PBEsol gives MnFe2Ni2 (R-3m) a bulk modulus B of 197 GPa.